Calculations on amorphous Si$_{30}$N$_{14}$O$_{10}$H$_{46}$ (ρ = 1.978 g/cm³) with r2SCAN+rVV10 (remark: a learned potential made the glass; this method failed its lab check; its conductivities tend to be low) yield a harmonic Allen-Feldman heat conductivity at 300 K of 0.550 W/m-K and a thermal diffusivity κ/(ρc) at 300 K of 0.298 mm²/s.

Calculations on amorphous (ZrO$_{2}$)$_{0.734}$(Ta$_{2}$O$_{5}$)$_{0.19}$(Nb$_{2}$O$_{5}$)$_{0.076}$ with r2SCAN+rVV10 (remark: a learned potential made the glass) yield a ⟨Z*⟩ of Nb of 5.66 e, a ⟨Z*⟩ of O of -2.54 e, a ⟨Z*⟩ of Ta of 6.11 e and a ⟨Z*⟩ of Zr of 5.36 e.